DFT results

Task: estimate the RPBE//r²SCAN+rVV10 result for the etch step (*Si)2(*SiBr)SiBr + F(g) → (*Si)2SiBrF + *SiBr• (F• breaking the Si-Si dimer bond) on Si(100)(2×1)-Br, one Br atop each dimer atom (1.18 nm² surface cell) (remark: r2SCAN+rVV10 missed its lab check on barriers; a barrierless path may exist; a lower path may exist; its electronic state is in doubt; other bonds change too; semilocal DFT tends to lower or remove radicals' barriers; the etchant has already bound at the start; the path was followed in a higher electronic state; the saddle may be that of another motion).
Answer: transition-state energy relative to the initial state of the path 0.26 eV and transition state energy with respect to the separated reactants -2.36 eV

Q: What does RPBE//r²SCAN+rVV10 give for the etch step (*O)2SiF2 + HF(g) + HF(g) → (*O)SiF3 + *OH + HF(g) (HF breaking the Si-O back bond, with a second HF as the proton's relay; once the site has reacted with 2 HF) on α-quartz SiO₂(0001), fully dehydroxylated, Si–O–Si bridged (1.44 nm² surface cell) (remark: r2SCAN+rVV10 missed its lab check on barriers)?
A: The forward barrier from the adsorbed state is 0.96 eV, the TS energy relative to isolated reactants is 0.75 eV and the reverse barrier height measured from the adsorbed product state is 0.94 eV.

Q: What does r²SCAN+rVV10 give for the etch step (*Ge)2(*GeCl)GeCl + Br(g) → (*Ge)2GeBrCl + *GeCl• (Br• breaking the Ge-Ge dimer bond) on Ge(100)(2×1)-Cl, one Cl atop each dimer atom (1.28 nm² surface cell) (remark: this method missed its lab check on barriers; no saddle was found; semilocal DFT tends to lower or remove radicals' barriers; the barrier from the intact adsorbed state is unknown)?
A: The transition-state energy relative to the initial state of the path is 0.00 eV.